First-principles data

monoclinic hafnia in P2₁/c, lutetium-copper pair (Lu_Hf–Cuᵢ), charge +1, spin 1/2, about C1 symmetry, nucleus: Lu with 7 O at 2.14 to 2.32 Å, part of the defect, 2.99 Å from the atom with the most spin | HSE06 (remark: the isotropic part lacks core polarization) | ¹⁷⁵Lu hyperfine tensor principal value of least absolute size: -7.43 MHz | principal ¹⁷⁵Lu hyperfine value (middle in size): -8.07 MHz | principal ¹⁷⁵Lu hyperfine value (largest in size): -8.38 MHz